We ran SCAN on TiHfSr₂O₆ in Pmm2, no. 25 (+3% [010]/[100] shear strain) (remark: doubtful) and found that its hole conductivity effective mass (directional harmonic mean) is 1.311 m₀.
We ran PW91 on SrCaSn2O6 in P4/mmm (remark: doubtful) and found that its hole conductivity effective mass (directional harmonic mean) is 1.042 m₀.
When AlGa₃As₃Sb in Cm, no. 8 (uniaxially strained by -0.8% along [001]) is calculated with LDA (remark: doubtful: the gap is so narrow that the bands may be inverted), the hole conductivity effective mass (directional harmonic mean) is 0.069 m₀.
We ran LDA on InSc₂N₃ in P-3m1, no. 164 and found that its hole conductivity effective mass (directional harmonic mean) is 0.392 m₀.